DFT results

At the r2SCAN+rVV10 level, CaPtMoO6 [P312] shows a density of 6.18 g/cm³, an energy above competing phases of 162 meV/atom and a cohesive energy of 5.42 eV/atom.
According to r2SCAN, Re2SiP2 [Pbcn] has a density of 10.88 g/cm³, a cohesive energy of 5.62 eV/atom and a states at Fermi level of 0.009 per eV per atom.
According to r2SCAN, ScPt7 [I4/mmm] has a density of 18.83 g/cm³, an energy above competing phases of 7 meV/atom, a cohesive energy of 6.04 eV/atom and a states at Fermi level of 0.95 per eV per atom.
According to r2SCAN, A15 Mo3Ga [Pm-3n] has a density of 9.85 g/cm³, an energy above competing phases of -120 meV/atom, a cohesive energy of 5.11 eV/atom and a states at Fermi level of 0.44 per eV per atom.
At the r2SCAN+rVV10 level, Li16Zn8Al16Se37S2 [P1] shows a density of 3.76 g/cm³, an energy above competing phases of 37 meV/atom and a cohesive energy of 3.73 eV/atom.
At the r2SCAN level, Ga2Cr11S16 [C2/m] shows a density of 3.91 g/cm³, an energy above competing phases of 49 meV/atom, a cohesive energy of 4.08 eV/atom and a states at Fermi level of 0.26 per eV per atom.
At the r2SCAN+rVV10 level, InSb3O6(PO4)2 [P1] shows a density of 5.52 g/cm³, an energy above competing phases of 93 meV/atom and a cohesive energy of 4.74 eV/atom.
At the r2SCAN level, RbAgCuTaS4 [Ama2] shows a density of 4.44 g/cm³, an energy above competing phases of -2 meV/atom and a cohesive energy of 4.38 eV/atom.